{"compound": "nickel monoaluminide (NiAl)", "space_group": "C2/m", "system": "(100) surface plane, 5.3 Å thin film", "method": "DFT-r2SCAN", "mean distance to the closest neighbouring atom [Å]": 2.434, "film thickness measured between the outermost atomic centers [Å]": 3.699, "shortest interatomic distance [Å]": 2.359}
{"compound": "SnSSe", "space_group": "P3m1", "system": "sheet, 4 layers", "method": "PBE+D3(BJ)", "mean distance to the closest neighbouring atom [Å]": 2.638, "out-of-plane distance between the outermost atoms [Å]": 20.86, "avg. interlayer spacing [Å]": 5.929}
{"compound": "Ga₂AlAs₂Sb", "space_group": "Pmn2₁", "system": "(100) surface plane, 4.1 Å thin film", "method": "DFT-PBEsol", "mean distance to the closest neighbouring atom [Å]": 2.447, "film thickness measured between the outermost atomic centers [Å]": 2.958, "shortest interatomic distance [Å]": 2.404}
{"compound": "Ni2AuInBi", "space_group": "P3m1", "system": "(11-20) surface, 4.4 Å film", "method": "DFT-PBEsol", "mean distance to the closest neighbouring atom [Å]": 2.576, "film thickness measured between the outermost atomic centers [Å]": 2.718, "shortest interatomic distance [Å]": 2.550}